| Crystal | System | Theory | Remark | Result |
|---|---|---|---|---|
| the gas-phase protolysis Ru(C2H5)Cp(CO)2 + PH3 → Ru(C2H5)(PH2)(CO)2 + CpH | - | ωB97X-D3(BJ) | - | activation entropy at 298 K and 1 bar relative to the separated reactants on the singlet surface -148.0 J/(mol K); ΔE_ZPE (singlet TS minus separated reactants) -4.5 kJ mol⁻¹ |
| gas-phase reaction MoOCl4 + SiH3OSiOSiH3 → MoO(SiCl(OSiH3)2)Cl3 | second reactant: a molecular model of a twofold Si, which is a silylene; surface modeled: silica | ωB97X-D3(BJ) | - | activation entropy at 298 K and 1 bar relative to the separated reactants on the singlet surface -167.8 J/(mol K); ΔE_ZPE (singlet TS minus separated reactants) 2.4 kJ mol⁻¹ |
| the gas-phase protolysis MgCp2 + HCl → MgCpCl + CpH | - | ωB97X-D3(BJ) | - | activation entropy at 298 K and 1 bar relative to the separated reactants on the singlet surface -124.6 J/(mol K); ΔE_ZPE (singlet TS minus separated reactants) 1.3 kJ mol⁻¹ |
| bimolecular gas-phase exchange GaF3 + SiCl4 → GaClF2 + SiCl3F | - | ωB97X-D3(BJ) | - | activation entropy at 298 K and 1 bar relative to the separated reactants on the singlet surface -158.1 J/(mol K); ΔE_ZPE (singlet TS minus separated reactants) 3.1 kJ mol⁻¹ |
| the gas-phase oxidative addition CoCp(CO) + HBr → CoHCpBr(CO) | - | ωB97X-D3(BJ) | - | triplet-path activation entropy from the free reactants (298 K, 1 bar) -133.2 J/(mol K); zero-point component of ΔH‡ for the S = 1 pathway vs. separated reactants -0.4 kJ mol⁻¹ |
| gas-phase reaction MoCl5 + Si(OH)(NH2)3 → Mo(OSi(NH2)3)Cl4 + HCl | second reactant: a molecular model of a silanol on nitride; surface modeled: silicon nitride | ωB97X-D3(BJ) | another of the model's groups binds in the highest saddle, which may lie too low | molar activation entropy from infinitely separated reactants along the doublet reaction path at 1 bar and 298 K -211.8 J/(mol K); zero-point energy correction to the activation enthalpy from separated reactants (doublet pathway) -3.5 kJ mol⁻¹ |
| gas-phase reaction MoO2Br2 + CH3C(O)OH → MoO2(CH3C(O)O)Br + HBr | - | ωB97X-D3(BJ) | - | activation entropy at 298 K and 1 bar relative to the separated reactants on the singlet surface -175.7 J/(mol K); ΔE_ZPE (singlet TS minus separated reactants) -8.8 kJ mol⁻¹ |
| the gas-phase protolysis ZrCl4 + (CH3)2NNH2 → Zr(CH3N(CH3)NH)Cl3 + HCl | - | ωB97X-D3(BJ) | - | activation entropy at 298 K and 1 bar relative to the separated reactants on the singlet surface -171.4 J/(mol K); ΔE_ZPE (singlet TS minus separated reactants) -8.0 kJ mol⁻¹ |